Calculated properties

At the r²SCAN+U level, PuCs2Cl4F2 in C2/m, #12 shows a mean Bader charge on cesium atoms of 0.90 e, a mean Bader charge on plutonium atoms of 2.46 e, a mean Bader charge on chlorine atoms of -0.71 e and a mean Bader charge on fluorine atoms of -0.71 e.

According to r²SCAN+rVV10, Ba6AsP2 in C2/m, #12 has a first-neighbor distance r(Ba–P) of 3.18 Å and a first-neighbor distance r(Ba–As) of 3.23 Å.

At the r²SCAN level, MgCuRbF6 in Imma, #74 shows a magnitude of e²qQ/h at the Cu site of 23.6 MHz, a highest ν_NQR(Cu) of 11.8 MHz, an electric field gradient Vzz at Mg of -1.49 ×10²¹ V/m², an asymmetry parameter η of the Mg EFG tensor of 0.30, a magnitude of e²qQ/h at the Mg site of 7.19 MHz and a highest ν_NQR(Mg) of 2.12 MHz.

At the r²SCAN level, Ga4Ca3Ge2 in P-62m, #189 shows an absorption cross section per unit volume of a small sphere in water from 400 to 700 nm of 13 μm²/μm³ and an absorption cross section per unit volume of a small sphere in water from 700 to 1350 nm of 4.1 μm²/μm³.

According to r²SCAN+U, MgV3O(PO4)3 in P21/m has a Js of 0.10 T.

At the r²SCAN+rVV10 level, Pt2Ba3 in R-3m, #166 shows a mean Bader charge on barium atoms of 1.01 e and a mean Bader charge on platinum atoms of -1.51 e.

At the r²SCAN level, La2NiZn3Ga4 in P-4m2 shows a G of 43.3 GPa, a modulus of elasticity in tension of 111 GPa, a Poisson coefficient of 0.28, a ρ_calc of 7.10 g/cm3, an incompressibility K of 85.6 GPa and an elastic anisotropy index Aᵁ of 0.17.

According to r²SCAN+rVV10 shifted to the HSE06 gap, C5H12N2O in C2/c, #15 has a RI at 589 nm (47° from the c axis) of 1.53, a RI at 589 nm (along b) of 1.66 and a n(589 nm) at 41° from the a axis of 1.68.

According to r²SCAN, Sr3Li2Si2 in Pbcm, #57 has an electron DOS effective mass of 0.60 m_0, an effective density of states at the conduction band edge at 300 K of 1.2e+19 cm^-3, an energy of the next conduction band above the lowest one of 0.07 eV, a hole mass of 0.69 m_0, a hole density-of-states effective mass of 0.71 m_0 and a valence-band effective DOS at 300 K of 1.5e+19 cm^-3.

According to r²SCAN, Al3KGe2O9 in P63/mmc, #194 has an effective mass of electrons of 0.47 m_0.

At the r²SCAN level, IrCdLa2O6 in P21/c, #14 shows a hull distance of 26 meV atom⁻¹, a crystal binding energy relative to isolated atoms of 5.70 eV per atom, a ρ_calc of 8.26 g/cm3 and a ΔEf with SOC of -2.405 eV per atom.

According to r²SCAN, NdC6N9 in Cmcm has a B/G ratio of 2.09, a longitudinal acoustic velocity of 4.67 km/s, a shear-wave speed cs of 2.52 km/s, a Debye velocity of 2.81 km/s, a Debye temperature (ΘD) of 343 K and a κph,min of 0.90 W/(m K).

At the r²SCAN shifted to the HSE06 gap level, AcPO4 in P21/c, #14 shows a n(0) of 1.75, a high-frequency dielectric constant of 3.06, an optical constant n at 589 nm of 1.77, a long-wavelength Δn of 0.033, a birefringence at 589 nm of 0.034 and an Abbe number Vd of 74.

At the r²SCAN+rVV10 shifted to the HSE06 gap level, C32H22CuF2N6S4 in C2/m shows a n(589 nm) at 32° from the a axis of 1.66, a RI at 589 nm (15° from the c axis) of 2.06 and a RI at 589 nm (along b) of 2.16.

At the r²SCAN+rVV10 level, ZrRb2I4Br2 in I4/mmm, #139 shows a ΔHf of -1.55 eV per atom.

According to r²SCAN, SrRu2SiP in I4mm has a ΔHf of -0.90 eV per atom.